Relaxed structures from a DFT study of the aqueous cleavage of the Si-N bond of Si(OH)3-N(CH3)2 (a cluster model of SiCN) by water (helped by H3PO4); 3 further explicit waters

They can include metastable forms and fragments. Learned potentials proposed many of the starting structures.

A reactant or product on its own (2 C, 9 H, 1 N, 3 O and 1 Si atoms, singlet), relaxed in B3LYP-D4 in a continuum of water:
16
pbc="F F F"
C -1.387 -0.662 0.657
N -0.35 -0.204 -0.314
C 0.407 -1.357 -0.883
Si 0.781 1.122 0.408
O -0.273 2.369 0.627
O 1.547 0.518 1.615
O 1.594 1.627 -0.933
H -2.062 -1.37 0.158
H -1.958 0.204 1.015
H -0.889 -1.155 1.501
H 0.946 -1.862 -0.072
H -0.297 -2.056 -1.353
H 1.119 -0.989 -1.632
H -0.727 2.431 1.479
H -0.85 0.238 -1.096
H 2.399 1.148 -1.176
